ordered HfS1.75Te0.25 in Pm; HSE06+D3(BJ); computed minimum vertical band gap 0.279 eV